DFT results

According to r2SCAN meta-GGA, intermetallic LaZnSn$_{2}$ [I4/mmm] has a density of 7.11 g/cm³, an energy above competing phases of 30 meV/atom, a cohesive energy of 3.54 eV/atom and a states at Fermi level of 0.36 per eV per atom.
At the r2SCAN meta-GGA level, intermetallic ZrFeCo$_{2}$ [Fm$\bar{3}$m] shows a density of 7.86 g/cm³, an energy above competing phases of 90 meV/atom, a cohesive energy of 5.13 eV/atom and a states at Fermi level of 0.43 per eV per atom.
According to DFT (PBE), the silver copper fluoride AgCuF$_{3}$ [Pnma] has a density of 5.57 g/cm³, an energy above competing phases of -14 meV/atom and a cohesive energy of 3.20 eV/atom.
At the r2SCAN meta-GGA level, the thallium scandium sulfide TlScS$_{2}$ [P6$_{3}$/mmc] shows a density of 5.54 g/cm³, an energy above competing phases of 29 meV/atom and a cohesive energy of 4.57 eV/atom.
At the DFT (PBE) level, C15 YNi$_{2}$ shows a density of 7.38 g/cm³, an energy above competing phases of 5 meV/atom, a cohesive energy of 5.00 eV/atom and a states at Fermi level of 0.44 per eV per atom.
At the r2SCAN meta-GGA level, AgInTe2 [I-42d] shows a density of 5.82 g/cm³, an energy above competing phases of -37 meV/atom and a cohesive energy of 2.83 eV/atom. In the lab, it shows a density of 6.12 g/cm³ (chalcopyrite, X-ray) and a cohesive energy of 2.68 eV per atom (heat of atomization).
At the DFT (PBE) level, EuPt2In [Pnma] shows a density of 12.11 g/cm³, an energy above competing phases of 79 meV/atom, a cohesive energy of 4.58 eV/atom and a states at Fermi level of 0.96 per eV per atom.
According to DFT (PBE), the indium aluminum sulfide InAlS$_{2}$ [Fdd2] has a density of 3.35 g/cm³, an energy above competing phases of 47 meV/atom and a cohesive energy of 3.72 eV/atom.
At the r2SCAN meta-GGA level, intermetallic Ti$_{3}$Cd [Pm$\bar{3}$m] shows a density of 5.82 g/cm³, an energy above competing phases of 74 meV/atom, a cohesive energy of 3.77 eV/atom and a states at Fermi level of 0.68 per eV per atom.
At the r2SCAN meta-GGA level, the barium ruthenium niobium oxide Ba$_{3}$Ru$_{2}$Nb$_{2}$O$_{12}$ [P4/mmm] shows a density of 6.42 g/cm³, an energy above competing phases of 70 meV/atom, a cohesive energy of 5.96 eV/atom and a states at Fermi level of 0.21 per eV per atom.
At the r2SCAN+U level, the lutetium chromium fluoride Lu$_{2}$CrF$_{8}$ [Cmmm] shows a density of 4.22 g/cm³ and an energy above competing phases of 94 meV/atom.
According to r2SCAN+rVV10, BaCr$_{2}$O$_{3}$I [P2$_{1}$/m] has a density of 5.71 g/cm³, an energy above competing phases of 165 meV/atom, a cohesive energy of 5.03 eV/atom and a states at Fermi level of 0.10 per eV per atom.
At the PBE+U level, sodium ferrite (NaFeO$_{2}$) [I$\bar{4}$2d] shows a density of 3.30 g/cm³. Experimentally, NaFeO2 (phase not stated) has a density of 4.05 g/cm³.
At the r2SCAN meta-GGA level, intermetallic Mg$_{3}$Cd$_{5}$ [I4/mmm] shows a density of 6.21 g/cm³, an energy above competing phases of 22 meV/atom, a cohesive energy of 1.37 eV/atom and a states at Fermi level of 0.36 per eV per atom.
According to r2SCAN+U+rVV10, MnClF [Pmn2$_{1}$] has a density of 3.64 g/cm³ and an energy above competing phases of 46 meV/atom.
According to DFT (PBE), CrPSe3 [Fdd2] has a density of 4.54 g/cm³, an energy above competing phases of 17 meV/atom and a cohesive energy of 3.40 eV/atom.